Ti-doped Σ3 (110) twist grain boundary of bcc Mo, solute coverage 1.19 atoms/nm²
functional: r2SCAN meta-GGA
remark: this method missed its lab check; the solute's site lies off the boundary plane
E_seg at the most stable site (reference: most stable site in bulk Mo, negative = bound): 0.12 eV